Computed values

Compound, Symmetry, System, Functional, Remark, Magnetic moment per atom [μ_B/atom]
Rb2MnH4, "I4/mmm, No. 139", -, DFT-HSE06, not the ground state, 0.71
Y2Mn3CoSi4, "P-4m2, No. 115", -, DFT-PBEsol, -, 0.50
YCu2O4, "I41/a, No. 88", (001) in-plane biaxial strain of +1.5%, DFT-r2SCAN, -, 0.14
VCrMnGe, "F-43m, No. 216", -, r²SCAN-L, doubtful, 0.50